{"formula": "theta-Al2O3", "case": "N substituting for O complexed with N substituting for O, charge -1, spin 1/2, on the O site with 3 Al at a mean 1.79 Å and the O site with 3 Al at a mean 1.79 Å, about C2h symmetry", "xc": "HSE06", "remark": "this charge is never the stable one", "N↑ − N↓ summed over all Al atoms [electrons]": 0.01, "N↑ − N↓ summed over all N atoms [electrons]": 0.94, "N↑ − N↓ summed over all O atoms [electrons]": 0.05}